Compound & Space group & Case & Theory & Remark & a_iso(²⁷Al) [MHz] & Axial part b of the aluminum-27 hyperfine interaction (A∥ = A_iso + 2b) [MHz] \\
\hline
wurtzite AlN & P63mc & Ga on Al's site next to a vacancy of N, charge +2, spin 1/2, about Cs symmetry, nucleus: Al with 4 N at 1.87 to 1.92 Å, 6.35 Å from the atom with the most spin, mean of 2 alike & r²SCAN on HSE06 geometries & rough, as it's sensitive to the k-mesh; the isotropic part lacks core polarization & 9.35 & 0.51 \\
theta-alumina & C2/m, #12 & vacancy–hydrogen defect pair (V_O–H_i), charge 0, spin 1/2, on the O site with 3 Al at a mean 1.79 Å, about Cs symmetry, nucleus: Al with 6 O at 1.85 to 2.00 Å, 3.25 Å from the atom with the most spin, mean of 2 alike & r²SCAN on HSE06 geometries & this charge is never the stable one; the isotropic part lacks core polarization & 18.4 & 1.20 \\